Calculated properties

| formula | system | theory | remark | result |
|---|---|---|---|---|
| thermal MoSi₂ ALD (MoCl₄ → SiH₂I₂) on the Si-terminated (101̄1) face of hexagonal-phase MoSi₂ | doses: 10 Pa for 2 s then 100 Pa for 10 s, with 5 s purges | a mean-field microkinetic model on rev-vdW-DF2 (worse than guessing on published processes) | this model missed its lab check; some by-products' volatility is assumed; saturation is unsure, as dense layers rebuild the surface; self-limited growth, off the film's composition | net Mo atom uptake per ALD cycle at 200 °C 0.26 atoms/nm²; net Si atom uptake per ALD cycle at 200 °C 0.092 atoms/nm² |
| Mo grown on Mo(321) by thermal ALD from bis(ethylbenzene)molybdenum followed by O₃ and then H₂ | doses: 10 Pa for 2 s then 100 Pa for 10 s then 100 Pa for 10 s, with 5 s purges, PhEt: ethylbenzene | a mean-field microkinetic model on RPBE//rev-vdW-DF2 (worse than guessing on published processes) | this model missed its lab check; every site acts as a step edge in the model; the precursor already loosens a ligand as it lands; the model has no sink for the precursor's carbon, so any that stays limits growth; saturation is unsure, as dense layers rebuild the surface; unlimited, CVD-like growth from an endless supply of gas, with solid Mo2C favoured; the precursor alone deposits more if its residues can form a compound; the outcome rests on a by-product's vapour pressure, which is very unsure | net Mo atom uptake per ALD cycle at 300 °C 3300 atoms/nm² |